{"compound": "gaseous SeMe(vinyl)", "system": "name: methyl(vinyl)selenium", "method": "binary-encounter-Bethe (BEB) theory on G0W0 levels//ωB97X-D3(BJ)", "remark": "not checked against measurements", "electron-impact ionization rate coefficient (Maxwellian electrons, kT = 2 eV) [m³/s]": 6.5e-16, "electron-impact ionization rate coefficient (Maxwellian electrons, kT = 3 eV) [m³/s]": 4.1e-15, "electron-impact ionization rate coefficient (Maxwellian electrons, kT = 5 eV) [m³/s]": 2.2e-14, "electron-impact ionization rate coefficient (Maxwellian electrons, kT = 10 eV) [m³/s]": 1e-13}
{"compound": "gaseous WCl5(SMe)", "system": "name: pentachloro(methanethiolato)tungsten", "method": "binary-encounter-Bethe (BEB) theory on G0W0 levels//ωB97X-D3(BJ)", "remark": "not checked against measurements", "electron-impact ionization rate coefficient (Maxwellian electrons, kT = 2 eV) [m³/s]": 7.2e-16, "electron-impact ionization rate coefficient (Maxwellian electrons, kT = 3 eV) [m³/s]": 6.3e-15, "electron-impact ionization rate coefficient (Maxwellian electrons, kT = 5 eV) [m³/s]": 4.2e-14, "electron-impact ionization rate coefficient (Maxwellian electrons, kT = 10 eV) [m³/s]": 2.2e-13}
{"compound": "gaseous Mo(OMe)3", "system": "name: trimethoxomolybdenum", "method": "binary-encounter-Bethe (BEB) theory on G0W0 levels//ωB97X-D3(BJ)", "remark": "not checked against measurements", "electron-impact ionization rate coefficient (Maxwellian electrons, kT = 2 eV) [m³/s]": 8e-16, "electron-impact ionization rate coefficient (Maxwellian electrons, kT = 3 eV) [m³/s]": 5.3e-15, "electron-impact ionization rate coefficient (Maxwellian electrons, kT = 5 eV) [m³/s]": 3e-14, "electron-impact ionization rate coefficient (Maxwellian electrons, kT = 10 eV) [m³/s]": 1.4e-13}
{"compound": "gaseous Ga(SiMe3)Cl2", "system": "name: dichloro(trimethylsilyl)gallium", "method": "binary-encounter-Bethe (BEB) theory on G0W0 levels//ωB97X-D3(BJ)", "remark": "not checked against measurements", "electron-impact ionization rate coefficient (Maxwellian electrons, kT = 2 eV) [m³/s]": 4.9e-16, "electron-impact ionization rate coefficient (Maxwellian electrons, kT = 3 eV) [m³/s]": 4.4e-15, "electron-impact ionization rate coefficient (Maxwellian electrons, kT = 5 eV) [m³/s]": 3.1e-14, "electron-impact ionization rate coefficient (Maxwellian electrons, kT = 10 eV) [m³/s]": 1.6e-13}
{"compound": "gaseous LaMe2", "system": "name: dimethyllanthanum", "method": "binary-encounter-Bethe (BEB) theory on G0W0 levels//ωB97X-D3(BJ)", "remark": "not checked against measurements", "electron-impact ionization rate coefficient (Maxwellian electrons, kT = 2 eV) [m³/s]": 3.5e-15, "electron-impact ionization rate coefficient (Maxwellian electrons, kT = 3 eV) [m³/s]": 1.3e-14, "electron-impact ionization rate coefficient (Maxwellian electrons, kT = 5 eV) [m³/s]": 4.7e-14, "electron-impact ionization rate coefficient (Maxwellian electrons, kT = 10 eV) [m³/s]": 1.6e-13}
{"compound": "gaseous dmap", "system": "name: 1-dimethylamino-2-propoxyl radical", "method": "binary-encounter-Bethe (BEB) theory on Hartree-Fock orbitals with an ωB97M-V threshold", "remark": "not checked against measurements", "electron-impact ionization rate coefficient (Maxwellian electrons, kT = 2 eV) [m³/s]": 3.7e-16, "electron-impact ionization rate coefficient (Maxwellian electrons, kT = 3 eV) [m³/s]": 2.7e-15}
{"compound": "gaseous WCl5(OSiMe3)", "system": "name: pentachloro(trimethylsiloxo)tungsten", "method": "binary-encounter-Bethe (BEB) theory on G0W0 levels//ωB97X-D3(BJ)", "remark": "not checked against measurements", "electron-impact ionization rate coefficient (Maxwellian electrons, kT = 2 eV) [m³/s]": 7.1e-16, "electron-impact ionization rate coefficient (Maxwellian electrons, kT = 3 eV) [m³/s]": 6.7e-15, "electron-impact ionization rate coefficient (Maxwellian electrons, kT = 5 eV) [m³/s]": 4.8e-14, "electron-impact ionization rate coefficient (Maxwellian electrons, kT = 10 eV) [m³/s]": 2.6e-13}
{"compound": "gaseous CrCp(CO)2(NO)", "system": "name: dicarbonyl(cyclopentadienyl)(nitrosyl)chromium", "method": "binary-encounter-Bethe (BEB) theory on Hartree-Fock orbitals with an ωB97M-V threshold", "remark": "not checked against measurements; its ionization threshold is unsure", "electron-impact ionization rate coefficient (Maxwellian electrons, kT = 2 eV) [m³/s]": 7.1e-16, "electron-impact ionization rate coefficient (Maxwellian electrons, kT = 3 eV) [m³/s]": 4.5e-15, "electron-impact ionization rate coefficient (Maxwellian electrons, kT = 5 eV) [m³/s]": 2.6e-14, "electron-impact ionization rate coefficient (Maxwellian electrons, kT = 10 eV) [m³/s]": 1.3e-13}
{"compound": "gaseous Ru(allyl)I(CO)2", "system": "name: (allyl)dicarbonyliodoruthenium", "method": "binary-encounter-Bethe (BEB) theory on G0W0 levels//ωB97X-D3(BJ)", "remark": "not checked against measurements", "electron-impact ionization rate coefficient (Maxwellian electrons, kT = 2 eV) [m³/s]": 1.4e-15, "electron-impact ionization rate coefficient (Maxwellian electrons, kT = 3 eV) [m³/s]": 8.6e-15, "electron-impact ionization rate coefficient (Maxwellian electrons, kT = 5 eV) [m³/s]": 4.5e-14, "electron-impact ionization rate coefficient (Maxwellian electrons, kT = 10 eV) [m³/s]": 2e-13}
{"compound": "gaseous InMeF", "system": "name: fluoro(methyl)indium", "method": "binary-encounter-Bethe (BEB) theory on G0W0 levels//ωB97X-D3(BJ)", "remark": "not checked against measurements", "electron-impact ionization rate coefficient (Maxwellian electrons, kT = 2 eV) [m³/s]": 2.8e-16, "electron-impact ionization rate coefficient (Maxwellian electrons, kT = 3 eV) [m³/s]": 1.9e-15, "electron-impact ionization rate coefficient (Maxwellian electrons, kT = 5 eV) [m³/s]": 1.1e-14, "electron-impact ionization rate coefficient (Maxwellian electrons, kT = 10 eV) [m³/s]": 5.7e-14}
{"compound": "gaseous Sb(OH)2", "system": "name: dihydroxoantimony", "method": "binary-encounter-Bethe (BEB) theory on G0W0 levels//ωB97X-D3(BJ)", "remark": "not checked against measurements", "electron-impact ionization rate coefficient (Maxwellian electrons, kT = 2 eV) [m³/s]": 3.9e-16, "electron-impact ionization rate coefficient (Maxwellian electrons, kT = 3 eV) [m³/s]": 2.5e-15, "electron-impact ionization rate coefficient (Maxwellian electrons, kT = 5 eV) [m³/s]": 1.4e-14, "electron-impact ionization rate coefficient (Maxwellian electrons, kT = 10 eV) [m³/s]": 6.3e-14}
{"compound": "gaseous SnH3(iPr)", "system": "name: trihydrido(isopropyl)tin", "method": "binary-encounter-Bethe (BEB) theory on G0W0 levels//ωB97X-D3(BJ)", "remark": "not checked against measurements", "electron-impact ionization rate coefficient (Maxwellian electrons, kT = 2 eV) [m³/s]": 3.5e-16, "electron-impact ionization rate coefficient (Maxwellian electrons, kT = 3 eV) [m³/s]": 3.1e-15, "electron-impact ionization rate coefficient (Maxwellian electrons, kT = 5 eV) [m³/s]": 2.1e-14, "electron-impact ionization rate coefficient (Maxwellian electrons, kT = 10 eV) [m³/s]": 1.1e-13}